Calculated properties

α-Al2O3, technetium substitutional on aluminum, charge +1, spin 3/2, about C3 symmetry, nucleus: Al with 6 O at 1.82 to 2.01 Å, 2.86 Å from the atom with the most spin, mean of 3 alike; r2SCAN on HSE06 geometries (remark: the isotropic part lacks core polarization); isotropic ²⁷Al HFCC: 5.59 MHz; ²⁷Al anisotropic hyperfine constant b (A∥ = a + 2b): 0.84 MHz
AlN, osmium substitutional on aluminum, charge 0, spin 1/2, about Cs symmetry, nucleus: Al with 4 N at 1.86 to 1.89 Å, 3.12 Å from the atom with the most spin, mean of 2 alike; DD-PBE0 on HSE06 geometries (remark: the isotropic part lacks core polarization); isotropic ²⁷Al HFCC: -8.39 MHz; ²⁷Al anisotropic hyperfine constant b (A∥ = a + 2b): 0.97 MHz